Crystal; Symmetry; Method; Result; experiment
orthorhombic CoY4; Fdd2; r2SCAN; "ρ_calc 4.67 g/cc; energy above the lowest-energy combination of other phases 69 meV per atom; cohesive energy Ec 4.22 eV per atom; N(EF) 0.93 per eV per atom"; -
trigonal PrNa2CsSb2O6; P-3; r2SCAN+rVV10; ρ_calc 4.66 g/cc; -
monoclinic Sr5Si2N6; C2/c; r2SCAN; "ρ_calc 4.45 g/cc; energy above the lowest-energy combination of other phases -57 meV per atom; cohesive energy Ec 4.82 eV per atom"; -
orthorhombic CdHg2Te2Se; Cmc21; r2SCAN; "ρ_calc 7.05 g/cc; energy above the lowest-energy combination of other phases 37 meV per atom; cohesive energy Ec 1.86 eV per atom"; -
MnNiAs; Pnma; r2SCAN; "ρ_calc 7.53 g/cc; energy above the lowest-energy combination of other phases 17 meV per atom; cohesive energy Ec 3.98 eV per atom; N(EF) 0.24 per eV per atom"; -
orthorhombic CuDy2RbSe4; Cmcm; r2SCAN; "ρ_calc 6.25 g/cc; energy above the lowest-energy combination of other phases -21 meV per atom"; -
orthorhombic ZnZr2C; Cmcm; r2SCAN; "ρ_calc 6.59 g/cc; energy above the lowest-energy combination of other phases 11 meV per atom; cohesive energy Ec 5.80 eV per atom; N(EF) 0.37 per eV per atom"; -
monoclinic SnCdAg2Se2S2; C2; r2SCAN; "ρ_calc 5.30 g/cc; energy above the lowest-energy combination of other phases 4 meV per atom; cohesive energy Ec 3.06 eV per atom"; -
orthorhombic NaTeF5; Pnma; r2SCAN+rVV10; "ρ_calc 3.97 g/cc; energy above the lowest-energy combination of other phases -40 meV per atom; cohesive energy Ec 3.70 eV per atom"; -
Cu3Ga3Te4Se2; C2; r2SCAN+rVV10; "ρ_calc 5.90 g/cc; energy above the lowest-energy combination of other phases 17 meV per atom; cohesive energy Ec 3.46 eV per atom"; -
cubic GeTe; Fm-3m; r2SCAN+rVV10; "ρ_calc 6.33 g/cc; energy above the lowest-energy combination of other phases 49 meV per atom; cohesive energy Ec 3.30 eV per atom"; "density 6.14 g/cm³ (halite); GeTe (R3m): cohesive energy 589 kJ/mol (heats of formation)"
orthorhombic Ir2CoCr; Pmmn; r2SCAN; "ρ_calc 15.80 g/cc; energy above the lowest-energy combination of other phases 51 meV per atom; cohesive energy Ec 5.75 eV per atom; N(EF) 0.55 per eV per atom"; -
orthorhombic Rb7O3F; Cmcm; r2SCAN; "ρ_calc 3.73 g/cc; energy above the lowest-energy combination of other phases 36 meV per atom; cohesive energy Ec 2.68 eV per atom"; -
rhombohedral Co4ScGe6; R-3m; r2SCAN; "ρ_calc 7.59 g/cc; energy above the lowest-energy combination of other phases 410 meV per atom; cohesive energy Ec 4.04 eV per atom; N(EF) 0.39 per eV per atom"; -
BaAg2Se2; P-3m1; r2SCAN+rVV10; "ρ_calc 6.48 g/cc; energy above the lowest-energy combination of other phases 18 meV per atom; cohesive energy Ec 3.82 eV per atom"; -
orthorhombic NiSr6; Cmcm; PBEsol; "ρ_calc 3.15 g/cc; energy above the lowest-energy combination of other phases 29 meV per atom; N(EF) 0.98 per eV per atom"; -